Computed values

At the DFT (r2SCAN) level, Ba2 F6 Mg1 in I4/mmm shows a magnetic moment of 0.00 μB/atom.

At the DFT (r2SCAN) level, Er1 Ni3 Si1 in I4mm (remark: 4f moments left out) shows a magnetic moment of 0.00 μB/atom.

At the DFT (r2SCAN) level, Fe3 Si1 W2 in P6₃/mmc shows a magnetic moment of 1.22 μB/atom.

According to DFT (r2SCAN), Mg3 N4 W1 in I4/mmm has a magnetic moment of 0.00 μB/atom.

At the DFT (r2SCAN) level, YNiGa in Pnma shows a magnetic moment of 0.00 μB/atom.

At the DFT (r2SCAN) level, Ba1 Bi2 O6 in P3̄1m shows a magnetic moment of 0.00 μB/atom.

At the DFT (r2SCAN) level, Ga2 S4 Sr1 in Cccm shows a magnetic moment of 0.00 μB/atom.

At the DFT (r2SCAN) level, F6 Li1 Rb2 Tl1 in Fm3̄m shows a magnetic moment of 0.00 μB/atom.

According to r2SCAN+rVV10, AlP3O9 in Cc has a magnetic moment of 0.00 μB/atom.

At the DFT (r2SCAN) level, Ga3 N4 Ti1 in Pm3̄m (remark: the magnetic order is undecided) shows a magnetic moment of 0.10 μB/atom.

At the DFT (r2SCAN) level, Ca2 Cu1 Ge2 in C2/m shows a magnetic moment of 0.00 μB/atom.

At the DFT (r2SCAN) level, Be2TeSe in R3m shows a magnetic moment of 0.00 μB/atom.